[r2SCAN-D4//ωB97X-D3(BJ)] ligand-transfer intermediate in the gas-phase reaction TiCl4 + AlH3 → TiHCl3 + AlH2Cl, 2S+1 = 1, both reactant-side and product-side bonds present (remark: not checked against measurements): relative enthalpy ΔH at 298 K (isolated reactants taken as zero) = -77.9 kJ/mol
[PBE0-D3(BJ)//ωB97X-D3(BJ)] reactant complex of the gas-phase reaction Ru(tmm)(CO)2 + Si(OH)3(Si(OH)3) → Ru(Si(OH)3)2(tmm)(CO)2, singlet; second reactant: a molecular model of an oxygen vacancy, which is an Si-Si bond; surface modeled: silica; tmm: trimethylenemethane (remark: not checked against measurements): relative enthalpy ΔH at 298 K (isolated reactants taken as zero) = -87.5 kJ/mol
[r2SCAN-D4//ωB97X-D3(BJ)] product complex of the gas-phase ligand exchange Ti(N(CH3)2)4 + AlCl3 → Ti(N(CH3)2)3Cl + Al(N(CH3)2)Cl2, in the singlet electronic state (remark: not checked against measurements): relative enthalpy ΔH at 298 K (isolated reactants taken as zero) = -186.2 kJ/mol
[ωB97M-V//ωB97X-D3(BJ)] an intermediate of the gas-phase insertion HfF4 + SiH2 → Hf(SiH2F)F3, singlet, with both the old and the new bonds (remark: not checked against measurements): relative enthalpy ΔH at 298 K (isolated reactants taken as zero) = -115.2 kJ/mol
[ωB97M-V//ωB97X-D3(BJ)] reactant complex of the gas-phase protolysis MoH2Cp2 + HCOOH → MoH(HCOO)Cp2 + H2, in the singlet electronic state (remark: not checked against measurements): relative enthalpy ΔH at 298 K (isolated reactants taken as zero) = -39.3 kJ/mol
[PBE0-D3(BJ)//ωB97X-D3(BJ)] pre-reaction complex of the gas-phase ligand exchange MoO2F2 + Al(CH3)3 → MoO2(CH3)F + Al(CH3)2F, in the singlet electronic state (remark: not checked against measurements): relative enthalpy ΔH at 298 K (isolated reactants taken as zero) = -54.6 kJ/mol
[PW6B95-D3(BJ)//ωB97X-D3(BJ)] an intermediate of the gas-phase reaction Si(CH3)3(N(CH3)2) + Si(NH2)4 → Si(CH3)3(NH2) + Si(NH2)3(N(CH3)2), singlet, with both the old and the new bonds; second reactant: a molecular model of an amino group; surface modeled: silicon nitride (remark: not checked against measurements): relative enthalpy ΔH at 298 K (isolated reactants taken as zero) = 93.2 kJ/mol
[PBE0-D3(BJ)//ωB97X-D3(BJ)] the reactant complex of the gas-phase ligand exchange Pt(MeCp)(CH3)3 + AlCl3 → Pt(MeCp)(CH3)2Cl + Al(CH3)Cl2, singlet (remark: not checked against measurements): relative enthalpy ΔH at 298 K (isolated reactants taken as zero) = -57.3 kJ/mol